Formula & Space group & System & Method & Remark & Integrated p spin density inside the atomic PAW sphere [electrons] \\
\hline
α-quartz O$_{2}$Si & P3$_{2}$21 & germanium-sodium pair (Ge$_{Si}$–Na$_{i}$), charge 0, spin 1/2, about C1 symmetry, nucleus: O with 1 Si at 1.60 Å, 1 Ge at 1.85 Å and 1 Na at 2.19 Å, 1.85 Å from the atom with the most spin & HSE06 & this charge is never the stable one & 0.021 \\